At the r²SCAN level, BaGe6 in Cmcm shows a resistivity at 300 K (a) of 16 μΩ cm, a resistivity at 300 K (b) of 220 μΩ cm and a resistivity at 300 K (c) of 250 μΩ cm.